DFT results

[HSE06 hybrid DFT] 4H-carborundum [P6₃mc, no. 186], nitrogen in an interstitial position, 4H structure, net charge -1 (remark: from a small supercell, whose images affect the defect strongly): N self-force constant along the softest principal axis = 6.1 eV/Å², N self-force constant in the principal direction of intermediate stiffness = 24.1 eV/Å², on-site force constant of N along the stiffest direction = 63.2 eV/Å²